tetragonal GaSb in P42/mnm by SOGGA -> volume 29.9 Å³/atom